crystal	system	method	remark	energy cost of removal at the easiest site found, with any ligands abstracted from the surface [eV]
Cl-passivated Ge(111) slab, one Cl per top Ge atom, with 1.6 Cl per square nanometre adsorbed on it	removal of one surface atom as GeCl2(g), surface unit cell of 1.25 nm²	HSE06//r2SCAN+rVV10	not checked against measurements; a rebuilt layer, which a real surface needn't reach; an upper bound	0.82